First-principles data

Im-3m Li(110) on Fm-3m Cs2ZrCl6(110); r²SCAN+rVV10 with HSE06 band edges (remark: this method failed a lab check: a barrier's change between two metals on one substrate); n-type barrier height 0.36 eV; p-type barrier height 4.57 eV
I4/mmm TiAl3(112) on P-3m1 La2O3(01-11); r²SCAN+rVV10; shortest nearest-neighbor distance across the interface 1.85 angstrom; interfacial dipole energy 2.08 eV
hexagonal Ti2AlC(0001)/tetragonal Cu2CdSiTe4(103); r²SCAN+rVV10 (remark: this method failed a lab check: work of separation); ideal work of separation 2.99 J/m²
orthorhombic Pd3S(001)/monoclinic MgGeO3(110); r²SCAN+rVV10 with HSE06 band edges (remark: this method failed a lab check: a barrier's change between two metals on one substrate); n-type barrier height 0.95 eV; p-type barrier height 3.64 eV
monoclinic Lu2WO6(001)/tetragonal ZrO2(100); r²SCAN+rVV10; ideal work of separation 3.02 J/m²; shortest nearest-neighbor distance across the interface 1.87 angstrom; interfacial dipole energy 1.07 eV
ZrPt3 deposited on AlGaN2(000-1); r²SCAN; energy per unit interface area 1.72 J/m²
1L-WSe2 with an amorphous Nd2Ti2O7 overlayer; dielectric-dependent PBE0 (remark: a learned potential made the glass; this method failed its lab check; 4f levels left out); calculated band-gap energy of the gate insulator 5.199 eV
IrSn2 on ZnO(0001); r²SCAN; energy per unit interface area 1.27 J/m²
amorphous Sc0.7B0.3O1.5 on 4H-SiC; dielectric-dependent PBE0 (remark: a learned potential made the glass); calculated band-gap energy of the gate insulator 6.705 eV
amorphous Lu0.8Nb0.2O1.7 on Ge; r²SCAN with hybrid band edges (remark: a learned potential made the glass; this method failed its lab check); electron injection barrier 2.109 eV; hole injection barrier 2.72 eV
Pd(111) on LaGaO3(010) (orthorhombic perovskite structure); r²SCAN+rVV10; equilibrium interfacial distance d0 1.82 angstrom
film of crystalline CdPt on amorphous HfO2; r²SCAN (remark: a learned potential made the glass); Φm,vac (separated metal slab) 4.323 eV; work of separation W_sep without relaxation 1.439 J/m²
rhombohedral Tl2O(0001)/monoclinic Ca3WO6(001); r²SCAN+rVV10; ideal work of separation 0.48 J/m²; shortest nearest-neighbor distance across the interface 2.42 angstrom; interfacial dipole energy 0.94 eV
CaHfO3/La0.5Bi0.5ScO3 on CaZr0.75Hf0.25O3(001); a dielectric-dependent hybrid + spin-orbit coupling; ΔEv (CaHfO3 relative to La0.5Bi0.5ScO3) -1.288 eV; calculated bandgap of CaHfO3 6.676 eV; calculated bandgap of La0.5Bi0.5ScO3 3.824 eV
trigonal Tm2O2S(01-11) with a trigonal SiO2(10-10) overlayer; r²SCAN+rVV10 with HSE06 band edges (remark: 4f levels left out); ΔEv (SiO2 relative to Tm2O2S) -2.39 eV; ΔEc (SiO2 relative to Tm2O2S) 1.34 eV
V3Pt on amorphous Al2O3; r²SCAN (remark: a learned potential made the glass; this method failed a lab check: effective work function on HfO₂); effective workfunction Φ_eff 4.325 eV